DFT results

r²SCAN+rVV10 run on Co_6 cluster on α-cristobalite SiO2(101) with 4.9 single silanols per nm², energetically best mounded or standing shape (remark: may include a change of the surface itself) finished: shortest Co-Co distance within the cluster = 2.23 Å, shortest distance to a surface O atom = 2.09 Å, net Bader charge on the cluster = 0.11 e, net Hirshfeld spin moment on the cluster = 13.8 μB, adhesion energy against the free cluster frozen in this shape (positive if bound) = 1.54 eV